Calculated properties

| compound | space group | functional | result |
|---|---|---|---|
| trigonal In2GaP2Bi | P3m1, trigonal | PET-MAD-S 1.6 (machine-learned potential) | VRH shear modulus G 28.05 GPa; Young's modulus (Voigt–Reuss–Hill average) 72.03 GPa; C11 99.10 GPa; C12 37.36 GPa; C13 30.33 GPa; C33 106.2 GPa |
| Mg4SnSiO8 | F-43m | GGA-PBEsol | VRH shear modulus G 81.35 GPa; Young's modulus (Voigt–Reuss–Hill average) 208.7 GPa; C11 245.0 GPa; C12 117.8 GPa; C44 95.94 GPa |
| orthorhombic SiWO4 | Cmmm, orthorhombic | PET-MAD-S 1.6 (machine-learned potential) | VRH shear modulus G 188.3 GPa; Young's modulus (Voigt–Reuss–Hill average) 467.0 GPa |
| TaNbC2 | Pmm2 | PET-OMat-S (machine-learned potential) | VRH shear modulus G 101.9 GPa; Young's modulus (Voigt–Reuss–Hill average) 271.6 GPa; isotropic Poisson ratio (VRH) 0.332; longitudinal sound speed in the polycrystalline material 6.189 km/s; aggregate shear-wave velocity V_S 3.103 km/s; Debye temperature from elastic constants 456.7 K |
| rhombohedral Cd5LiO3F5 | R3m, rhombohedral | SevenNet-l3i5+D3(BJ) (machine-learned potential) | VRH shear modulus G 19.29 GPa; Young's modulus (Voigt–Reuss–Hill average) 52.97 GPa; C11 101.5 GPa; C12 62.62 GPa; C13 51.87 GPa; C33 92.76 GPa |
| InTlS2-III | - | SevenNet-0 (machine-learned potential) | VRH shear modulus G 16.66 GPa; Young's modulus (Voigt–Reuss–Hill average) 44.13 GPa; C11 65.59 GPa; C12 31.61 GPa; C13 27.55 GPa; C33 72.77 GPa |
| tetragonal Hf2SnBaO6 | P4/mmm, tetragonal | MACE-MPA-0 (machine-learned potential) | VRH shear modulus G 77.31 GPa; Young's modulus (Voigt–Reuss–Hill average) 201.0 GPa; C11 305.7 GPa; C12 99.69 GPa; C13 95.30 GPa; C33 314.6 GPa |
| trigonal GaInP2 | P3m1, trigonal | GGA-PBEsol | VRH shear modulus G 39.23 GPa; Young's modulus (Voigt–Reuss–Hill average) 99.84 GPa; C11 127.0 GPa; C12 48.63 GPa; C13 37.38 GPa |
| tetragonal NbScSr2O6 | P4/mmm, tetragonal | SevenNet-0 (machine-learned potential) | VRH shear modulus G 77.26 GPa; Young's modulus (Voigt–Reuss–Hill average) 196.9 GPa; C11 296.9 GPa; C12 77.94 GPa; C13 74.86 GPa; C33 262.9 GPa |
| tetragonal Al3NAs2 | I-4m2, tetragonal | PBE+D3(BJ) | VRH shear modulus G 48.41 GPa; Young's modulus (Voigt–Reuss–Hill average) 123.7 GPa; C11 178.9 GPa; C12 51.52 GPa; C13 70.05 GPa |
| orthorhombic W3VZr2 | Cmmm, orthorhombic | SevenNet-0 (machine-learned potential) | VRH shear modulus G 26.75 GPa; Young's modulus (Voigt–Reuss–Hill average) 76.96 GPa |
| tetragonal AlGa3Eu | I4mm, tetragonal | SevenNet-0 (machine-learned potential) | VRH shear modulus G 10.27 GPa; Young's modulus (Voigt–Reuss–Hill average) 28.87 GPa; C11 58.98 GPa; C12 41.38 GPa; C13 46.62 GPa; C33 80.35 GPa |